Simulation summary

We ran MACE-MPA-0 (machine-learned potential) on Au4CuAgSn6 (space group P3m1) and found that its Hill shear modulus is 14.99 GPa, its polycrystalline Young's modulus (Hill) is 41.81 GPa, its maximum phonon frequency at Γ (simulation cell) is 178.8 1/cm, its ΔH_mix relative to Au₂CuSn₃ (P6̄m2) and Au₂AgSn₃ (P6̄m2) is 0.215 meV per atom, its ν (Hill average) is 0.395 and its longitudinal sound velocity vl (polycrystalline) is 2.939 km/s.
We ran PET-OMat-S (machine-learned potential) on Br₅Cl₅CsRbSn₄ (space group P1, no. 1) and found that its Hill shear modulus is 4.13 GPa, its polycrystalline Young's modulus (Hill) is 10.13 GPa, its maximum phonon frequency at Γ (simulation cell) is 233.8 1/cm, its ΔH_mix relative to Cs₂Sn₄Cl₅Br₅ (Cm) and Rb₂Sn₄Cl₅Br₅ (Cm) is 0.427 meV per atom, its ν (Hill average) is 0.226 and its longitudinal sound velocity vl (polycrystalline) is 1.766 km/s.
We ran MACE-MPA-0 (machine-learned potential) on AsLi₂O₁₂SbSr₆ (space group R3̄, no. 148) and found that its Hill shear modulus is 51.45 GPa, its polycrystalline Young's modulus (Hill) is 130.4 GPa, its maximum phonon frequency at Γ (simulation cell) is 652.7 1/cm, its ν (Hill average) is 0.268, its longitudinal sound velocity vl (polycrystalline) is 5.707 km/s and its vt (polycrystal) is 3.215 km/s.
We ran SevenNet-l3i5 (machine-learned potential) on BiAuO3 (space group Ama2) and found that its Hill shear modulus is 26.69 GPa and its polycrystalline Young's modulus (Hill) is 69.77 GPa.
When Sc2AlGaO6 (space group R3) is calculated with SevenNet-0+D3(BJ) (machine-learned potential), the Hill shear modulus is 82.37 GPa, the polycrystalline Young's modulus (Hill) is 215.3 GPa, the elastic stiffness c11 is 333.2 GPa, the elastic stiffness c12 is 166.3 GPa, the elastic stiffness c13 is 115.7 GPa and the elastic stiffness c33 is 248.2 GPa.
When GeSi₆Sn (space group Cm, no. 8) is calculated with LDA, the Hill shear modulus is 58.01 GPa, the polycrystalline Young's modulus (Hill) is 142.0 GPa, the ΔH_mix relative to GeSi₃ (C2/m) and SnSi₃ (C2/m) is 3.790 meV per atom, the ν (Hill average) is 0.224, the Vickers hardness (empirical model) is 8.760 GPa and the longitudinal sound velocity vl (polycrystalline) is 6.800 km/s.
When Sc5InN6 (space group Cmmm) is calculated with MACE-MPA-0 (machine-learned potential), the Hill shear modulus is 143.9 GPa and the polycrystalline Young's modulus (Hill) is 343.6 GPa.
We ran PBEsol on AlGaN₄ScY (space group Cm, no. 8) and found that its Hill shear modulus is 75.87 GPa, its polycrystalline Young's modulus (Hill) is 178.2 GPa, its maximum phonon frequency at Γ (simulation cell) is 706.8 1/cm, its ΔH_mix relative to Y₂ScGaN₄ (Cm) and Al₂ScGaN₄ (Cm) is 74.09 meV per atom, its ν (Hill average) is 0.175 and its longitudinal sound velocity vl (polycrystalline) is 6.067 km/s.
When HgSSeZn (space group R3m, no. 160) is calculated with PBEsol, the Hill shear modulus is 20.88 GPa, the polycrystalline Young's modulus (Hill) is 56.37 GPa, the elastic stiffness c11 is 93.74 GPa, the elastic stiffness c12 is 47.10 GPa and the elastic stiffness c13 is 43.70 GPa.
When V₃ZnZr₂ (space group R3̄m, no. 166) is calculated with PET-OMat-S (machine-learned potential), the Hill shear modulus is 29.37 GPa, the polycrystalline Young's modulus (Hill) is 81.23 GPa, the maximum phonon frequency at Γ (simulation cell) is 262.0 1/cm, the ΔH_mix relative to ZrV₂ (Fd3̄m) and ZrZn₂ (Fd3̄m) is 21.00 meV per atom, the ν (Hill average) is 0.383 and the longitudinal sound velocity vl (polycrystalline) is 4.822 km/s.
When Mg₂N₆Si₃Zn (space group Cm, no. 8) is calculated with PET-OMAD-S+D3(BJ) (machine-learned potential), the Hill shear modulus is 83.14 GPa, the polycrystalline Young's modulus (Hill) is 214.7 GPa, the maximum phonon frequency at Γ (simulation cell) is 1036 1/cm and the ΔH_mix relative to ZnSiN₂ (R3m) and MgSiN₂ (R3m) is -8.648 meV per atom.
When CdN₈W₂Zn₅ (space group P1, no. 1) is calculated with PET-OMat-S (machine-learned potential), the Hill shear modulus is 55.38 GPa, the polycrystalline Young's modulus (Hill) is 145.6 GPa, the maximum phonon frequency at Γ (simulation cell) is 853.4 1/cm, the ΔH_mix relative to Zn₃WN₄ (Pmn21) and Cd₃WN₄ (Pmn21) is 12.06 meV per atom, the ν (Hill average) is 0.315 and the longitudinal sound velocity vl (polycrystalline) is 5.301 km/s.
We ran PET-MAD-S 1.6+D3(BJ) (machine-learned potential) on AlAs₃Ga₃In₂P₃ (space group P1, no. 1) and found that its Hill shear modulus is 38.70 GPa, its polycrystalline Young's modulus (Hill) is 97.89 GPa, its maximum phonon frequency at Γ (simulation cell) is 410.8 1/cm, its ΔH_mix relative to In₂Ga₃AlAs₆ (C2) and In₂Ga₃AlP₆ (C2) is 3.735 meV per atom, its ν (Hill average) is 0.265 and its Vickers hardness (empirical model) is 5.844 GPa.
When In₃N₆Sc₂Y (space group C2/m, no. 12) is calculated with SevenNet-l3i5+D3(BJ) (machine-learned potential), the Hill shear modulus is 89.03 GPa, the polycrystalline Young's modulus (Hill) is 229.4 GPa, the ν (Hill average) is 0.288, the longitudinal sound velocity vl (polycrystalline) is 6.691 km/s, the vt (polycrystal) is 3.650 km/s and the Debye temperature from elastic constants is 521.2 K.
We ran PET-OMAD-S (machine-learned potential) on NaLiCa6N2 (space group P-6m2) and found that its Hill shear modulus is 7.17 GPa, its polycrystalline Young's modulus (Hill) is 19.45 GPa, its elastic stiffness c11 is 35.32 GPa, its elastic stiffness c12 is 14.32 GPa, its elastic stiffness c13 is 3.75 GPa and its elastic stiffness c33 is 100.3 GPa.
We ran PBE on AlGa₃N₄ (space group C2/m, no. 12) and found that its Hill shear modulus is 150.1 GPa, its polycrystalline Young's modulus (Hill) is 367.0 GPa, its ν (Hill average) is 0.223, its longitudinal sound velocity vl (polycrystalline) is 8.076 km/s, its vt (polycrystal) is 4.823 km/s and its Debye temperature from elastic constants is 753.0 K.
We ran PET-MAD-S 1.6 (machine-learned potential) on SSe₇Si₃Sn (space group P1, no. 1) and found that its Hill shear modulus is 15.14 GPa, its polycrystalline Young's modulus (Hill) is 37.35 GPa, its maximum phonon frequency at Γ (simulation cell) is 498.2 1/cm, its ΔH_mix relative to Sn₄SSe₇ (C2) and Si₄SSe₇ (C2) is 0.391 meV per atom, its ν (Hill average) is 0.233 and its longitudinal sound velocity vl (polycrystalline) is 3.292 km/s.
We ran PBEsol on Mg₄Se₃Te (space group Cm, no. 8) and found that its Hill shear modulus is 14.15 GPa, its polycrystalline Young's modulus (Hill) is 38.39 GPa, its ν (Hill average) is 0.356, its longitudinal sound velocity vl (polycrystalline) is 4.289 km/s and its vt (polycrystal) is 2.026 km/s.
When Sn3Si5GeC9 (space group P31m) is calculated with SevenNet-0 (machine-learned potential), the Hill shear modulus is 95.79 GPa, the polycrystalline Young's modulus (Hill) is 244.9 GPa, the maximum phonon frequency at Γ (simulation cell) is 787.6 1/cm and the ΔH_mix relative to SnSi₂C₃ (P3m1) and SnGe₂C₃ (P3m1) is -2.294 meV per atom.
We ran PET-OMAD-S (machine-learned potential) on GaAlAsBi (space group R3m) and found that its Hill shear modulus is 23.21 GPa, its polycrystalline Young's modulus (Hill) is 60.12 GPa, its elastic stiffness c11 is 79.76 GPa, its elastic stiffness c12 is 30.16 GPa, its elastic stiffness c13 is 32.47 GPa and its elastic stiffness c33 is 91.38 GPa.
When AgInSn (space group P3m1) is calculated with PET-OMAD-S (machine-learned potential), the Hill shear modulus is 11.45 GPa, the polycrystalline Young's modulus (Hill) is 32.24 GPa, the elastic stiffness c11 is 67.06 GPa, the elastic stiffness c12 is 46.14 GPa, the elastic stiffness c13 is 56.40 GPa and the elastic stiffness c33 is 92.09 GPa.
When C₃GeSn₄ (space group P4̄3m, no. 215) is calculated with PET-OMAD-S (machine-learned potential), the Hill shear modulus is 52.48 GPa, the polycrystalline Young's modulus (Hill) is 133.8 GPa, the maximum phonon frequency at Γ (simulation cell) is 536.3 1/cm and the ΔH_mix relative to SnC (F4̄3m) and SnGe (F4̄3m) is 186.7 meV per atom.
When Ca₂GeSiSr₂ (space group Pmn2₁, no. 31) is calculated with PET-MAD-S 1.6 (machine-learned potential), the Hill shear modulus is 25.58 GPa, the polycrystalline Young's modulus (Hill) is 61.90 GPa, the ν (Hill average) is 0.210, the longitudinal sound velocity vl (polycrystalline) is 4.632 km/s, the vt (polycrystal) is 2.806 km/s and the Debye temperature from elastic constants is 296.0 K.
When Hg₅Se₂Te₃ (space group Imm2, no. 44) is calculated with Stillinger-Weber (force field), the Hill shear modulus is 15.80 GPa, the polycrystalline Young's modulus (Hill) is 42.50 GPa, the ν (Hill average) is 0.345, the longitudinal sound velocity vl (polycrystalline) is 2.858 km/s, the vt (polycrystal) is 1.391 km/s and the Debye temperature from elastic constants is 147.5 K.